Simulation summary

Within optB88-vdW//rev-vdW-DF2, SiI* dissociation to I* and Si* on the Mo(321) surface (remark: the same calculation in rev-vdW-DF2 missed its lab check; the saddle is mainly another motion than the bond's breaking) is found to have an activation barrier from the adsorbed reactant of 0.09 eV.
Within ωB97M-V//ωB97X-D3(BJ), gaseous Zr(vinyl)4 (name: tetravinylzirconium) (remark: not checked against measurements) is found to have a vertical ionization energy of 8.99 eV, an adiabatic ionization energy (the cation is rearranged) of 5.22 eV, an adiabatic electron affinity of 0.52 eV and an anion vertical detachment energy of 0.95 eV.
Y-doped wurtzite Al0.67Sc0.33N with Y on 16.7% of cation sites ((0001) film at +2% biaxial strain, one quasi-random Al24Sc16Y8N48 cell) was studied in GGA-PBEsol (remark: the same calculation in r2SCAN+rVV10 missed its lab check), where its optical permittivity perpendicular to c equals 5.99 and its optical permittivity along c equals 6.41.
Within transition-state theory on PBEsol, a single adatom of Cu on the Pt(111) substrate capped with one pseudomorphic Ag layer (remark: not checked against measurements; the added element's arrangement is assumed) is found to have a rate per path of hopping in the easiest direction (25 °C) of 6.9e+10 s⁻¹.